Simulation summary

r2SCAN+rVV10 run on Cs3Y2PaSe6 (space group C2/m) finished: electrons per atom (filled shells, Cs 5p) = 6.0, band centre from the Fermi level (filled shells, Cs 5p) = -10.60 eV, electrons per atom (filled shells, Y 4d) = 1.8, electrons per atom (filled shells, Pa 6d) = 2.4, electrons per atom (filled shells, Pa 5f) = 1.9, band centre from the Fermi level (filled shells, Pa 5f) = -1.44 eV
r2SCAN+U run on ZnV2O4 (space group P1) finished: electrons per atom (filled shells, Zn 3d) = 9.9, band centre from the valence band top (filled shells, Zn 3d) = -6.09 eV, electrons per atom (filled shells, V 3d) = 3.1, band centre from the valence band top (filled shells, V 3d) = -2.60 eV, electrons per atom (filled shells, O 2p) = 5.1, band centre from the valence band top (filled shells, O 2p) = -4.73 eV
r2SCAN+rVV10 run on Ca3BiTe4 (space group I4/mmm) finished: electrons per atom (filled shells, Bi 6s) = 2.0, band centre from the Fermi level (filled shells, Bi 6s) = -11.69 eV, electrons per atom (filled shells, Bi 6p) = 2.9, electrons per atom (filled shells, Te 5s) = 1.8, band centre from the Fermi level (filled shells, Te 5s) = -12.05 eV, electrons per atom (filled shells, Te 5p) = 5.1
r2SCAN+U run on Ni2Mn3O8 (space group C2/m) finished: electrons per atom (filled shells, Ni 3d) = 8.2, band centre from the valence band top (filled shells, Ni 3d) = -2.85 eV, electrons per atom (filled shells, Mn 3d) = 4.8, band centre from the valence band top (filled shells, Mn 3d) = -4.13 eV, electrons per atom (filled shells, O 2p) = 5.0, band centre from the valence band top (filled shells, O 2p) = -3.35 eV
r2SCAN+U run on BiMnO(PO4) (space group P21/c) finished: electrons per atom (filled shells, Bi 6s) = 1.8, band centre from the valence band top (filled shells, Bi 6s) = -9.02 eV, electrons per atom (filled shells, Bi 6p) = 1.3, band centre from the valence band top (filled shells, Bi 6p) = -4.52 eV, electrons per atom (filled shells, Mn 3d) = 5.2, band centre from the valence band top (filled shells, Mn 3d) = -2.12 eV
r2SCAN+U+rVV10 run on Ti3TeI4Br3 (space group P3m1) finished: electrons per atom (filled shells, I 5p) = 5.3, band centre from the valence band top (filled shells, I 5p) = -2.36 eV, electrons per atom (filled shells, Br 4p) = 5.4, band centre from the valence band top (filled shells, Br 4p) = -3.06 eV
r2SCAN run on Y2HfRh5Ga2 (space group P4/mbm) finished: electrons per atom (filled shells, Ga 4s) = 1.1, band centre from the Fermi level (filled shells, Ga 4s) = -7.42 eV, electrons per atom (filled shells, Ga 4p) = 2.1, band centre from the Fermi level (filled shells, Ga 4p) = -3.50 eV
r2SCAN run on Ti2Pd2Au2InAl (space group P-4m2) finished: electrons per atom (filled shells, In 5s) = 1.2, band centre from the Fermi level (filled shells, In 5s) = -6.59 eV, electrons per atom (filled shells, In 5p) = 2.6, band centre from the Fermi level (filled shells, In 5p) = -3.43 eV, electrons per atom (filled shells, Al 3p) = 2.6, band centre from the Fermi level (filled shells, Al 3p) = -3.74 eV
r2SCAN+rVV10 run on Cs3AcBi2Se6 (space group C2/m) finished: electrons per atom (filled shells, Cs 5p) = 6.0, band centre from the valence band top (filled shells, Cs 5p) = -8.08 eV, electrons per atom (filled shells, Bi 6s) = 2.0, band centre from the valence band top (filled shells, Bi 6s) = -9.57 eV, electrons per atom (filled shells, Bi 6p) = 2.2, electrons per atom (filled shells, Ac 6d) = 1.8
r2SCAN run on Mg3Zn5Ga6 (space group Pmmn) finished: electrons per atom (filled shells, Zn 3d) = 9.9, band centre from the Fermi level (filled shells, Zn 3d) = -7.88 eV, electrons per atom (filled shells, Ga 4s) = 1.4, band centre from the Fermi level (filled shells, Ga 4s) = -6.52 eV, electrons per atom (filled shells, Ga 4p) = 3.0, band centre from the Fermi level (filled shells, Ga 4p) = -3.63 eV
r2SCAN run on Sc6BTe5 (space group C2/m) finished: electrons per atom (filled shells, Te 5p) = 4.7, band centre from the Fermi level (filled shells, Te 5p) = -3.85 eV
r2SCAN run on ordered Ge0.5Si0.5O2 (space group P3121) finished: electrons per atom (filled shells, Ge 4s) = 0.5, band centre from the valence band top (filled shells, Ge 4s) = -7.87 eV, electrons per atom (filled shells, Ge 4p) = 1.0, band centre from the valence band top (filled shells, Ge 4p) = -4.35 eV, electrons per atom (filled shells, Si 3p) = 0.9, band centre from the valence band top (filled shells, Si 3p) = -3.94 eV
r2SCAN+U run on KHg2Np3Cl12 (space group C2/m) finished: electrons per atom (filled shells, K 3p) = 6.0, band centre from the valence band top (filled shells, K 3p) = -12.85 eV, electrons per atom (filled shells, Hg 5d) = 10, band centre from the valence band top (filled shells, Hg 5d) = -4.19 eV, electrons per atom (filled shells, Np 6d) = 1.9, electrons per atom (filled shells, Np 5f) = 3.9
r2SCAN run on CrAsS (space group Pca21) finished: electrons per atom (filled shells, S 3p) = 4.6, band centre from the valence band top (filled shells, S 3p) = -3.74 eV
r2SCAN+rVV10 run on Mg3In2I8 (space group C2/m) finished: electrons per atom (filled shells, In 5s) = 2.0, band centre from the valence band top (filled shells, In 5s) = -2.81 eV, electrons per atom (filled shells, In 5p) = 0.9, electrons per atom (filled shells, I 5p) = 5.5, band centre from the valence band top (filled shells, I 5p) = -2.27 eV
r2SCAN run on ordered Ba0.8125Ca0.1875 (space group Amm2) finished: electrons per atom (filled shells, Ba 5p) = 6.0, band centre from the Fermi level (filled shells, Ba 5p) = -14.67 eV